Computed values

| compound | space group | case | method | interatomic distance for the most elongated Al–Al neighbor pair under 0% tensile strain [Å] | interatomic distance for the most elongated Al–Al neighbor pair under 1% tensile strain [Å] | interatomic distance for the most elongated Al–Al neighbor pair under 2.5% tensile strain [Å] | interatomic distance for the most elongated Al–Al neighbor pair under 5% tensile strain [Å] | interatomic distance for the most elongated Al–Al neighbor pair under 7.5% tensile strain [Å] | interatomic distance for the most elongated Al–Al neighbor pair under 10% tensile strain [Å] |
|---|---|---|---|---|---|---|---|---|---|
| cubic aluminium (Al) | Fm-3m | under uniaxial tension along [110], all other stress components relaxed | r2SCAN | 2.820 | 2.848 | 2.891 | 2.961 | 3.032 | 3.102 |